According to PBEsol, Zr4C3S [Cmmm] has a volume of 13.9 Å³ per atom.
According to RPA@r²SCAN, Mg2NSc [R-3m, no. 166] has an energy of formation of -0.38 eV per atom.
At the PBEsol+U level, CsGdSe2 [R-3m] shows a largest spin moment on one atom of 6.876 μB.
At the LDA level, InSb2 [P6/mmm, no. 191] shows a density of states within about 0.4 eV of the Fermi level of 0.503 states/eV per atom.
According to rev-vdW-DF2, S4Se3TeZr4 [P3m1, no. 156] has a density of states within about 0.4 eV of the Fermi level of 0.220 states/eV per atom.
According to r²SCAN, TiGeO4 [P-421m] (2 + 2 superlattice) has a median energy of the optical transitions of 7.008 eV.
At the PET-OMat-S (machine-learned potential) level, Na2RhSbSe4 [P2_1/m, no. 11] (m/n superlattice, m = 2, n = 2) shows a shear modulus (Hill average) of 19.16 GPa, a Young's modulus (Hill average) of 49.26 GPa, a Poisson's ratio (Hill average) of 0.285, a longitudinal speed of sound in a polycrystal of 3.543 km/s, a transverse speed of sound in a polycrystal of 1.943 km/s and an elastic Debye temperature of 223.6 K.
At the r²SCAN level, Pd5Sn [Cmmm, no. 65] shows a reflectance at 589 nm of 61.73 %, a refractive index at 589 nm of 2.311, an extinction coefficient at 589 nm of 3.632 and an extinction coefficient at 193 nm of 1.641.
According to PBEsol, hübnerite (MnO4W) (remark: not the ground state) has a net moment of 0.83 μB per atom.
At the PBEsol level, AuLaO3 [Ama2, no. 40] shows a median energy of the optical transitions of 5.998 eV.
At the PBEsol level, IrAl5 [P4/mmm] shows a density of states within about 0.4 eV of the Fermi level of 0.346 states/eV per atom.
At the TASK level, a nanosheet of S2Sb2Te (two monolayers in the same orientation, sulfur above sulfur) shows an electron affinity of 4.39 eV.